Simulation summary

- monoclinic ZrO2 [P21/c], Pb on Zr's site, charge +1, spin 1/2, about C1 symmetry, nucleus: Zr with 7 O at 2.06 to 2.28 Å, 2.13 Å from the atom with the most spin: DFT-HSE06 e²qQ/h (⁹¹Zr) -22.1 MHz, electric field gradient asymmetry parameter 0.49, Voronoi atomic spin population ρ -0.007 electrons, integrated s spin density inside the atomic PAW sphere -0.001 electrons, Nd↑ − Nd↓ in the atom's PAW sphere -0.006 electrons